{"formula": "the reaction H2O2* → 2 OH* on Rh(111) precovered with 6.0 CH3C per nm²", "case": "1.01 nm² cell", "xc": "harmonic transition-state theory on rev-vdW-DF2", "remark": "this method missed its lab check on clean surfaces' barriers; any barrier to entering the layer is left out", "common logarithm of the reaction probability per surface collision from the gas phase at 300 °C, layer blocking not included": 0.0}